Task: estimate the ωB97X-D3(BJ) result for the gas-phase abstraction Ir(EtCp)(chd) + OH → Ir(cyclo[CH2CHCHCHCHCH])(EtCp) + H2O (chd: 1,3-cyclohexadiene).
Answer: C–H interatomic distance for the bond that reacts in the first reactant 1.11 Å, MBO(C–H) for the reacting bond in the first reactant 0.93, Ir Hirshfeld charge (first reactant) 0.15 e and first-reactant Hirshfeld net charge on the reacting C -0.08 e

Task: estimate the HSE06 at r²SCAN's lattice result for the Si$_{\mathrm{Hf}}$–H$_{\mathrm{i}}$ pair in zircon-type hafnium silicate (charge +1, C1 symmetry, local vibrational mode: the 2nd highest of 3, a bend or wag of H across its bond to O).
Answer: ω$_{harm}$ 1234 cm⁻¹

Q: What does B2GP-PLYP-D3(BJ)//ωB97X-D3(BJ) give for the reaction V(O)H$_{3}$(g) + e⁻ → V(O)H$_{2}$⁺(g, rearranged) + H⁻(g) + e⁻ (remark: not checked against measurements)?
A: The thermochemical threshold at 0 K is 9.17 eV.

Q: What does optB88-vdW//rev-vdW-DF2 give for the reaction Ru(cymene)(chd)(g) + 21 CH3OH(g) → Ru(s) + 21 HCHO(g) + 16 CH4(g) (chd: 1,3-cyclohexadiene, cymene: p-cymene) (remark: this method missed its lab check, putting depositions too far uphill)?
A: The electronic energy of reaction is 7.54 eV, the Gibbs free energy of reaction at 200 °C and 1 bar partial pressure of each gas is -5.18 eV, the Gibbs free energy of reaction at 300 °C and 1 bar partial pressure of each gas is -7.26 eV and the Gibbs free energy of reaction at 400 °C and 1 bar partial pressure of each gas is -9.33 eV.

Q: What does HSE06 hybrid DFT give for molecular O$_{2}$ trapped interstitially in an amorphous In/Ga/Zn oxide, In:Ga:Zn = 1:1:2 (site: beside a void, form at q = 0: triplet O$_{2}$, metal bonds: none on either O) (remark: a learned potential made the glass; not checked against measurements, and a related check on crystals missed; one site in one model; includes a lasting rearrangement of the glass)?
A: The U_eff is -0.30 eV.

Q: What does HSE06-D3(BJ)//r²SCAN+rVV10 give for the reaction Mo(NMe2)3* + H2 → MoH(NMe2)2* + HNMe2 on amorphous SiO2 with 4.1 OH per nm², carrying the product of O-H* + Mo(NMe2)4 → O-Mo(NMe2)3* + HNMe2 (1.45 nm² cell) (remark: not checked against measurements; one patch of a glass that a learned potential made; the slab has a lower form)?
A: The reaction energy from the separated reactants to the adsorbed products is 0.21 eV.

Q: What does optB88-vdW//rev-vdW-DF2 give for CH$_{3}$CCH adsorbed on the Si-terminated NiSi$_{2}$(111) surface (remark: the same calculation in rev-vdW-DF2 missed its lab check)?
A: The adsorption energy ΔE$_{ads}$ (exothermic negative) is -1.76 eV and the formation energy ΔE$_{f}$ with respect to gaseous CH$_{4}$ and H$_{2}$ is 3.01 eV.

Q: What does PBEsol on r²SCAN+rVV10 geometries give for a slab model of the orthorhombic Pca21 ZrO$_{2}$ (011) surface (free-standing, 6 cation layers) (polar along c, added OH⁻/H⁺ ion pairs at 1 per 38 Å² cell, anion on the positive face and cation on the negative) (remark: not checked against measurements; rough, as the bare film leaves this phase)?
A: The energy of reaction of the pristine film with H$_{2}$O, per charge pair formed on its faces (negative if exothermic) is -0.425 eV.

Task: estimate the binary-encounter-Bethe (BEB) theory on Hartree-Fock orbitals with an ωB97M-V threshold result for gaseous SiHCl3 (name: trichlorosilane (TCS)) (remark: not checked against measurements).
Answer: ⟨σ$_{ion}$ v⟩ for Maxwellian electrons at kT_e = 2 eV 1.3e-16 m³/s, ⟨σ$_{ion}$ v⟩ for Maxwellian electrons at kT_e = 3 eV 1.5e-15 m³/s, ⟨σ$_{ion}$ v⟩ for Maxwellian electrons at kT_e = 5 eV 1.3e-14 m³/s and ⟨σ$_{ion}$ v⟩ for Maxwellian electrons at kT_e = 10 eV 7.6e-14 m³/s

Task: estimate the r2SCAN meta-GGA result for interstitial F at the Σ11 (113)[1-10] symmetric tilt grain boundary in fluorite CoSi2 (most stable site, one solute atom per 0.94 nm²).
Answer: nearest Si neighbour distance from the F solute 1.74 Å and Voronoi cell volume of the F solute 12.9 Å3

Task: estimate the HSE06 (partly with r²SCAN force constants) + T-matrix and Boltzmann transport result for the point defect Rh$_{\mathrm{Si}}$ in 3C-silicon carbide in F$\bar{4}$3m (charge state +1, free-carrier scattering neglected, defect concentration 1 × 10²⁰ cm⁻³) (remark: the same calculation in r2SCAN missed its lab check on dopants that give free carriers; the defect's scattering is probably a little low; from a small supercell, whose images affect the defect strongly).
Answer: mean phonon relaxation rate due to defect scattering at 2 THz 0.73 ns⁻¹, mean phonon relaxation rate due to defect scattering at 3 THz 7.5 ns⁻¹, mean phonon relaxation rate due to defect scattering at 4 THz 130 ns⁻¹, mean phonon relaxation rate due to defect scattering at 6 THz 110 ns⁻¹, mean phonon relaxation rate due to defect scattering at 8 THz 71 ns⁻¹ and mean phonon relaxation rate due to defect scattering at 12 THz 76 ns⁻¹

Q: What does PBE0-D3(BJ)//ωB97X-D3(BJ) give for the reactant complex of the gas-phase protolysis Cu(iPr-amd) + HCOOH → Cu(HCOO) + HiPr-amd (singlet; HiPr-amd: N,N'-diisopropylacetamidine, iPr-amd: N,N'-diisopropylacetamidinate) (remark: not checked against measurements)?
A: The enthalpy minus the summed enthalpies of the isolated reactants, all at 298 K is -74.2 kJ mol⁻¹.

Q: What does r²SCAN+rVV10 give for O$_{2}$ adsorbed on θ-TaN(0001) whose next N layer is fully replaced by NH (not dissociated, surface concentration 1.12E14 cm-2) (remark: the program warned about an electronic state; an idealized termination)?
A: The energy cost of deforming the surface to its adsorbed geometry is 0.00 eV, the adsorbate preparation energy is 0.05 eV, the interaction term of the adsorption energy, with adsorbate and surface in their deformed geometries is -0.39 eV, the ΔE$_{c}$,nl on adsorption (nonlocal dispersion term) is -0.09 eV, the change in zero-point energy upon adsorption is 0.00 eV and the maximum harmonic frequency of the adsorbate is 1361 cm⁻¹.

Q: What does HSE06 on r²SCAN+rVV10 geometries give for antipolar orthorhombic (Pbca) Hf0.5Zr0.5O2 with Ce on 6.25% of the cation sites (clamped to the polar phase's (111) plane at 0% biaxial strain, in its own lowest orientation, one quasi-random Hf15Zr15Ce2O64 cell) (remark: not checked against measurements)?
A: The offset of the highest occupied level from that of the polar Pca2_1 film, aligned at the anions is -0.11 eV and the CBO with respect to the polar Pca21 film, aligned at the anions is 0.02 eV.

Task: estimate the BEEF-vdW on rev-vdW-DF2 geometries result for an ordered monolayer of the carboxylic acid C9H18O2 (R-COOH → RCOO* + ½ H2, R = octyl) on bare Cu(111) (remark: not checked against measurements; a small difference, which magnifies errors).
Answer: differential reaction energy per molecule from 3.64 to 4.55 molecules/nm² (negative = favorable) -1.1 eV and differential reaction energy per molecule from 4.55 to 5.21 molecules/nm² (negative = favorable) 0.1 eV

Q: What does PBE0-D3(BJ)//ωB97X-D3(BJ) give for the gas-phase ion-pair formation e⁻ + AlCl(OtBu) → Al(OtBu)⁺ + Cl⁻ + e⁻ (remark: not checked against measurements)?
A: The thermochemical threshold at 0 K is 7.98 eV.

Task: estimate the rev-vdW-DF2//r²SCAN+rVV10 result for the reaction Ge2H5* → GeH* + GeH4(g) (elimination from an adsorbed fragment; the group's GeH3 leaves with one of its own H atoms) at two bonded surface atoms (Si-Ge2H5 and Si-H) on otherwise H-covered Si(110) (1.25 nm² cell) (remark: not checked against measurements).
Answer: reaction energy to the separated products 1.42 eV, reaction energy with products still adsorbed 1.15 eV and desorption energy of the gaseous product 0.27 eV

Q: What does PBEsol ΔSCF on r²SCAN+rVV10 geometries give for a C atom (in C2H6N; bonded to 3 H and N; C-N 1.46 Å) of reacted Ta(NMe2)5 (split into C8H24N4Ta (on Mo and O) and C2H6N (on Mo)) on Mo(110)-(2×1)-O (θ = 1/2, 3-fold hollow sites) (0.89 nm⁻² coverage) (remark: its lab check passed, but had no case like this; other products may be lower)?
A: The C 1s XPS peak position on a Fermi-referenced binding-energy scale calibrated with one measured line is 285.25 eV.

Q: What does transition-state theory on HSE06-D3(BJ)//r²SCAN+rVV10 give for MoCl5 adsorbed on a full inhibitor layer of aniline (bound by aniline + OH* → C6H6N* + H2O; 2.7 per nm²) on Mo native oxide, modeled as a-MoO$_{3}$ with 4.1 OH/nm² (at a gas pressure of 10 Pa, in a 1.46 nm² simulation cell) (remark: not checked against measurements; one patch of a glass that a learned potential made; with estimated vibrations)?
A: The log10 of the equilibrium fractional coverage by the intact molecule at 400 °C, ignoring reactions is -5.0.

Task: estimate the B2GP-PLYP-D3(BJ)//ωB97X-D3(BJ) result for the gas-phase ion-pair formation e⁻ + BH(OMe) → BH⁻ + OCH3⁺ (rearranged) + e⁻ (remark: not checked against measurements).
Answer: thermochemical threshold at 0 K 12.23 eV

Task: estimate the r2SCAN meta-GGA result for a Ga atom (bonded to 4 O; 3.70 Å from the defect) at an O vacancy holding one H (charge +1; as H on metal; the missing O was bonded to 2 In and 2 Zn; nearest metals Zn at 2.0 Å, In at 2.2 Å, Zn at 2.2 Å, In at 2.3 Å and Ga at 3.7 Å) in amorphous In-Ga-Zn oxide (In:Ga:Zn = 5:1:6) (remark: such values missed their lab check; a learned potential made the glass).
Answer: ⁷¹Ga QCC (C_Q) 34.7 MHz and EFG tensor asymmetry 0.06

Q: What does r2SCAN meta-GGA give for a Ge dangling bond (backed by three O) with added F near the interface of nitrided GeO2 on Ge(001) (at a depth of 5.1 Å in amorphous GeO$_{2}$ from interface 1) (remark: one site in one model; the site was built around H, so may be tight; a lower structure may be missing; not checked against measurements)?
A: The dissociation energy for release of a free F atom, defect charge q = 0 in both initial and final states is 5.38 eV and the energy gained on binding a free fluorine atom when the Fermi level lies at the conduction band minimum of germanium is 5.27 eV.

Q: What does r2SCAN meta-GGA give for As on Ga's site at the As core of the 30° Shockley partial in GaAs (gallium arsenide) in F$\bar{4}$3m (Burgers vector 1/6⟨112⟩, line along ⟨110⟩, glide plane (111), core structure: glide set, with its core atoms paired along the line, one defect per 16.0 Å of line)?
A: The nearest-neighbour distance of As in the bulk, charge state +1 is 2.55 Å, the Löwdin atomic charge on As in the bulk (q = +1) is 0.22 e and the Hirshfeld magnetic moment of As in the bulk in charge state +1 is 0.07 μB.

Q: What does r²SCAN + a Boltzmann size-effect model give for C49 zirconium disilicide (single-crystalline, (111) top surface, in-plane current with I ⟂ [10$\bar{1}$], specularity parameter p = 0 at all surfaces) (remark: not checked against measurements; its bulk resistivity comes from a calculation that missed its lab check)?
A: The electrical resistivity at T = 295 K for a square cross-section interconnect line with 5 nm width is 120 micro-ohm cm, the electrical resistivity at T = 295 K for a square cross-section interconnect line with 10 nm width is 76.7 micro-ohm cm and the electrical resistivity at T = 295 K for a square cross-section interconnect line with 20 nm width is 54.4 micro-ohm cm.